Computed values

tetragonal Ge3Ti4V [I4/mcm, no. 140] by PET-OMat-S (machine-learned potential) -> formation energy -0.65 eV/atom
21R-SiC [R3m] by SOGGA11 -> formation energy -0.38 eV/atom [observed: SiC (β, F-43m): formation enthalpy = -65.27 kJ/mol (298.15 K)]
tetragonal CrNNb [P4/nmm, no. 129] by DFT-r2SCAN -> formation energy -0.81 eV/atom
orthorhombic N2NbOY [Ima2, no. 46] by DFT-PBEsol -> formation energy -1.96 eV/atom